DFT results

- monoclinic hafnium(IV) oxide in #14, (N<sub>O</sub> + Sn<sub>Hf</sub>) complex, in its lowest form at each charge: HSE06 (remark: the supercell may bias an open shell's anisotropy; not checked against measurements) shift of the defect formation energy on -1.5% hydrostatic volume change, q = +2, Fermi level pinned at the valence band maximum 47 meV, shift of the defect formation energy on +1.5% hydrostatic volume change, q = +2, Fermi level pinned at the valence band maximum -67 meV, formation enthalpy change of the defect in charge state +2 with -2% equibiaxial strain in the (001) plane, Fermi energy at the valence-band edge -91 meV, formation enthalpy change of the defect in charge state +2 with +2% equibiaxial strain in the (001) plane, Fermi energy at the valence-band edge -62 meV, change in defect formation energy at -1% strain under uniaxial stress along [100], charge state +2, Fermi level at the VBM -27 meV, change in defect formation energy at +1% strain under uniaxial stress along [100], charge state +2, Fermi level at the VBM 23 meV